Calculated properties

When CaMg₃O₄ (Cmmm, No. 65) is calculated with r2SCAN, the calculated smallest valence-to-conduction band separation at the same k-point is 4.97 eV.